DFT results

According to PET-OMat-S (machine-learned potential), I2La2Pb in R-3m (remark: doubtful: it includes the strain energy of another functional's geometry) has a formation energy of -1.23 eV per atom. At the HSE06 hybrid DFT level, Pd3V in P63/mmc (remark: doubtful: it includes the strain energy of another functional's geometry) shows a formation energy of -0.42 eV per atom. According to DFT (PBEsol), Ru3Co2Ni2 in R-3m has a formation energy of 0.17 eV per atom. At the SOGGA11 level, Co2CuIn6Ni6 in R-3 (remark: doubtful: it includes the strain energy of another functional's geometry) shows a formation energy of 0.01 eV per atom. At the r2SCAN meta-GGA level, Nb2Ru in I4/mmm shows a formation energy of -0.23 eV per atom. According to DFT (PBEsol), Zr3Fe2Cu in P4/mmm has a formation energy of -0.20 eV per atom. At the MACE-MPA-0 (machine-learned potential) level, Ag2Ca3Zn in P4/mmm shows a formation energy of -0.30 eV per atom. At the r2SCAN+rVV10 level, PtSSeTe2Ti in P1 shows a formation energy of -0.80 eV per atom. According to GAM, AsCaFRu in P4/nmm (remark: doubtful: it includes the strain energy of another functional's geometry) has a formation energy of -1.70 eV per atom. When NiSe (phase not stated) is measured, the formation enthalpy is -14.7 kcal/mol (precipitated). At the PET-OMat-S (machine-learned potential) level, NiSe in P42/mnm shows a formation energy of -0.23 eV per atom. According to SCAN+rVV10, HfTi2Te6 in P-31m (remark: doubtful: it includes the strain energy of another functional's geometry) has a formation energy of -0.78 eV per atom. According to HSE06 hybrid DFT, Mg3O8V2 in R-3m has a formation energy of -2.58 eV per atom. At the r2SCAN+SOC level, BiPd2 in Cmc21 (remark: doubtful: it includes the strain energy of another functional's geometry) shows a formation energy of -0.16 eV per atom. At the r2SCAN meta-GGA level, HfPtSi in Pnma shows a formation energy of -1.16 eV per atom. According to SG4, GaSe4W in C2/m has a formation energy of -0.31 eV per atom. At the r2SCAN meta-GGA level, TaAu5 in P4/mmm shows a formation energy of -0.05 eV per atom. At the r2SCAN meta-GGA level, Hf2N6NbZr3 in P4mm shows a formation energy of -1.86 eV per atom. According to BLYP, Au4Cu5Zn in C2/m (remark: doubtful: it includes the strain energy of another functional's geometry) has a formation energy of 0.01 eV per atom. According to r2SCAN+rVV10, Mo3S3SeTe2 in Cm (remark: doubtful: it includes the strain energy of another functional's geometry) has a formation energy of -0.72 eV per atom. At the r2SCAN meta-GGA level, AlSiY in I41md shows a formation energy of -0.68 eV per atom. At the r2SCAN+rVV10 level, O4PbZr in I41/a shows a formation energy of -2.38 eV per atom. At the DFT (PBEsol) level, Sc5SiSe4 in I4/m shows a formation energy of -1.55 eV per atom. According to r2SCAN meta-GGA, FePt2Ti in I4/mmm has a formation energy of -0.78 eV per atom. At the SCAN+rVV10 level, CaNi4Si2 in P42/mnm (remark: doubtful: it includes the strain energy of another functional's geometry) shows a formation energy of -0.52 eV per atom.